Calculated properties

When intermetallic Ba<sub>2</sub>GaSn<sub>6</sub> in Fm-3m is calculated with r2SCAN+SOC (remark: doubtful), the electronic DOS in a window of about ±0.2 eV centered on the Fermi energy is 0.376 states/eV per atom.

We ran GGA-PBEsol on the (100) surface of Fe3N2 in Pnma (8.5 Å film) (remark: doubtful) and found that its electronic DOS in a window of about ±0.2 eV centered on the Fermi energy is 0.796 states/eV per atom, its electron spin polarization in an energy window around E<sub>F</sub> is -14.73 % and its max. atomic spin moment m<sub>s</sub> is 1.759 μB.

When the (11-20) surface plane of Mg<sub>4</sub>PtSi<sub>2</sub> (magnesium platinum silicide) in R-3m (film thickness 6.6 Å) is calculated with r2SCAN+SOC, the electronic DOS in a window of about ±0.2 eV centered on the Fermi energy is 0.386 states/eV per atom.

We ran r²SCAN on the (001) surface plane of SrNiGe<sub>2</sub> (strontium nickel germanide) in Cmcm (film thickness 4.2 Å) and found that its electronic DOS in a window of about ±0.2 eV centered on the Fermi energy is 0.691 states/eV per atom.

We ran HSE on the (101) surface plane of intermetallic V<sub>4</sub>W<sub>3</sub> in I4/mmm (film thickness 9.1 Å) and found that its electronic DOS in a window of about ±0.2 eV centered on the Fermi energy is 0.683 states/eV per atom.

We ran BLYP on CaLa4Zn5 in P4/mmm and found that its electronic DOS in a window of about ±0.2 eV centered on the Fermi energy is 0.908 states/eV per atom.

When intermetallic Y<sub>3</sub>Ru<sub>2</sub>Ni in P4/mmm is calculated with r2SCAN+rVV10, the electronic DOS in a window of about ±0.2 eV centered on the Fermi energy is 0.366 states/eV per atom.

We ran GGA-PBEsol on the (100) surface plane of Sr<sub>2</sub>Ti<sub>2</sub>Bi<sub>2</sub>OF<sub>2</sub> in I4/mmm (film thickness 6.1 Å) (remark: doubtful) and found that its electronic DOS in a window of about ±0.2 eV centered on the Fermi energy is 0.510 states/eV per atom.

We ran GGA-PBEsol on the (100) surface plane of intermetallic Mo<sub>5</sub>Ag in P2/m (film thickness 10.7 Å) and found that its electronic DOS in a window of about ±0.2 eV centered on the Fermi energy is 0.806 states/eV per atom.

We ran GGA-PBEsol on CeAgSi<sub>2</sub> (cerium silver silicide) in Cmcm and found that its electronic DOS in a window of about ±0.2 eV centered on the Fermi energy is 1.433 states/eV per atom, its electron spin polarization in an energy window around E<sub>F</sub> is 27.51 % and its max. atomic spin moment m<sub>s</sub> is 0.242 μB.

We ran rMS-RPBEl on the (110) surface plane of Zr<sub>3</sub>Se (zirconium selenide) in I-4 (film thickness 7.8 Å) and found that its electronic DOS in a window of about ±0.2 eV centered on the Fermi energy is 0.995 states/eV per atom.

When the (010) surface plane of BaRh<sub>2</sub>Si<sub>2</sub> (barium rhodium silicide) in P2<sub>1</sub>/c (film thickness 13.3 Å) is calculated with HSE, the electronic DOS in a window of about ±0.2 eV centered on the Fermi energy is 0.278 states/eV per atom.

When a slab cut parallel to the (010) plane of intermetallic TiRu<sub>3</sub>Al<sub>2</sub> (around 13 Å thick, {110} surface in the parent cubic setting, substitutional Ag on the outermost Al sites) is calculated with r²SCAN, the electronic DOS in a window of about ±0.2 eV centered on the Fermi energy is 0.882 states/eV per atom.

When LaScSe<sub>2</sub> (lanthanum scandium selenide) in R-3m is calculated with HSE, the electronic DOS in a window of about ±0.2 eV centered on the Fermi energy is 0.447 states/eV per atom and the Fermi-surface average of v<sub>F</sub> is 6.649 10⁵ m/s.

When the (100) surface of BaPd2InAl in P4/nmm (6.8 Å film) is calculated with r2SCAN+rVV10, the electronic DOS in a window of about ±0.2 eV centered on the Fermi energy is 0.523 states/eV per atom.

We ran LDA on the (110) surface plane of intermetallic Mg<sub>3</sub>Y<sub>2</sub>Sc in P4/mmm (film thickness 7.8 Å) and found that its electronic DOS in a window of about ±0.2 eV centered on the Fermi energy is 1.353 states/eV per atom.